DFT results

## Au8O3S (P-42m, tetragonal)
DFT (LDA) results
directional harmonic mean hole mass ⟨1/m_h*⟩⁻¹: 0.665 m₀

## Ge3Hf3N8 (P-6, hexagonal), biaxially strained by -1% in the (0001) plane
TPSS results
directional harmonic mean hole mass ⟨1/m_h*⟩⁻¹: 1.378 m₀

## WSeS, sheet, +2.25% uniaxial strain along a shortest lattice vector
PBEsol+SOC results
directional harmonic mean hole mass ⟨1/m_h*⟩⁻¹: 0.334 m₀

## ordered CaMg0.5Zn0.5NI (Cmm2, orthorhombic)
DFT-PBEsol results
directional harmonic mean hole mass ⟨1/m_h*⟩⁻¹: 1.788 m₀

## ordered RbCl0.75Br0.25 (Pmmm, orthorhombic)
RPBE results
directional harmonic mean hole mass ⟨1/m_h*⟩⁻¹: 1.085 m₀

## SnOS (P2_13, cubic)
DFT-PBEsol results
remark: doubtful: the gap is so narrow that the bands may be inverted
directional harmonic mean hole mass ⟨1/m_h*⟩⁻¹: 1.372 m₀

## α-cristobalite silicon dioxide (P4_12_12, tetragonal), uniaxial [100] strain of +1.2%
DFT-PBEsol results
directional harmonic mean hole mass ⟨1/m_h*⟩⁻¹: 1.739 m₀
E_strain: 0.069 meV/atom
uniaxial normal stress (compression negative): 0.542 GPa

## hexagonal boron nitride
rev-vdW-DF2 results
remark: doubtful
directional harmonic mean hole mass ⟨1/m_h*⟩⁻¹: 0.949 m₀